compound & symmetry & system & functional & remark & result \\
\hline
Mg2(BO3)F & No. 62 & vacant O site, site 4c at 0.03 0.25 0.86 & r2SCAN with HSE06 band edges & further charges may be stable & trap level Et − Ev (2+/+) 2.79 eV; trap depth Ec − Et (2+/+) 3.75 eV; trap level Et − Ev (+/0) 3.40 eV; trap depth Ec − Et (+/0) 3.14 eV; trap level Et − Ev (0/−) 6.25 eV; trap depth Ec − Et (0/−) 0.29 eV \\
Mg3CdTe4 & No. 115 & Cd-on-Te antisite & DD-RSH-CAM & - & trap level Et − Ev (−/2−) 3.28 eV; trap depth Ec − Et (−/2−) 0.12 eV \\
In2GeSe & No. 122 & Ge-on-In antisite & r2SCAN+rVV10 with HSE06 band edges & - & trap level Et − Ev (+/0) 0.48 eV; trap depth Ec − Et (+/0) 0.00 eV \\
2H-aluminum nitride & - & complex formed by O replacing N and Mg replacing Al & HSE06 & - & trap level Et − Ev (+/0) 0.10 eV; trap depth Ec − Et (+/0) 5.50 eV \\